Computed values

BaAu<sub>9</sub>In<sub>2</sub> in R-3m, rhombohedral was studied in r2SCAN, where its real permittivity ε′ at 633 nm equals -5.9 and its ε″(633 nm) equals 15.

LaBN<sub>2</sub> in P-1, triclinic was studied in r2SCAN, where its Pugh's ratio B/G equals 2.12, its longitudinal sound velocity equals 6.00 km s⁻¹, its transverse sound velocity equals 3.23 km s⁻¹, its average speed of sound equals 3.61 km s⁻¹, its Debye temp. equals 459 K and its minimum phonon thermal conductivity equals 1.3 W/(m K).

Sc<sub>3</sub>Pt<sub>2</sub>CuIn<sub>3</sub> in P-62m, hexagonal was studied in r2SCAN, where its E<sub>form</sub> equals -0.88 eV atom⁻¹.

Within r2SCAN, Na<sub>2</sub>BeSiS<sub>4</sub> in I-4, tetragonal is found to have a cell volume per atom of 20.0 Å^3/atom.